First-principles data

TlLiIrCl6 (P312) by MVS → electronic density of states near the Fermi level (within about 0.2 eV) 0.393 states/eV per atom